## In2Sb2Te5Se, sheet
DFT-r2SCAN results
remark: doubtful
electron affinity: 4.95 eV

## Al4Te2SeS, 2D form
DFT-r2SCAN results
electron affinity: 3.73 eV

## NiHf6Sb2 [No. 157]
DFT (LDA) results
density of states within about 0.4 eV of the Fermi level: 0.671 states/eV per atom

## orthorhombic Ni2Si, (010) slab, 7.4 Å film
DFT-PBE results
work function: 4.79 eV
observed: Ni2Si (Pnma): work function 4.94 eV

## Sc2YN3 [No. 71], C-on-N substitution (site 2 of 2), 6.67% C
DFT-PBEsol results
remark: doubtful: the moment doesn't fit the electron count, so bands are partly filled on this k-mesh
net spin moment of the cell: 0.622 μB
largest spin moment on one atom: 0.252 μB

## β-H2NiO2, 2D form, 3 layers
r2SCAN+rVV10 results
electron effective mass: 0.74 m_e

## Ba3ZrHf2O9 [P4/mmm], V substituting for Hf, 1 in 4
DFT (LDA) results
largest spin moment on one atom: 0.864 μB

## SnGe2Si3N8 [No. 6], C-on-N substitution (site 2 of 8), 6.25% C
HSE06@PBE results
remark: doubtful
calculated widest gap near the Fermi level: 2.032 eV

## pyrite-type OsSe2, S-on-Se substitution, 1 in 16
DFT-r2SCAN results
remark: doubtful
density of states within about 0.4 eV of the Fermi level: 0.063 states/eV per atom

## chalcopyrite GaCuSe2 [No. 122], (110) slab, 10.1 Å film
HSEsol results
calculated smallest direct gap: 1.869 eV
observed: bulk GaCuSe2 (chalcopyrite, I-42d): band gap 1.68 eV (300 K)

## BeGeAs2 [No. 160]
RPBE results
remark: doubtful
elastic constant C44: 42.00 GPa

## BeK4PAs [No. 160]
DFT (LDA) results
remark: doubtful: it includes the strain energy of another functional's geometry
formation energy: -0.43 eV/atom